{"formula": "wurtzite beryllium oxide", "case": "B substitutional on O, charge state -3", "xc": "GGA-PBEsol", "distance between B and its 6th closest Be neighbour [Å]": 1.99, "k_stretch(B–Be) for the 6th nearest Be [eV/Å²]": 1.1}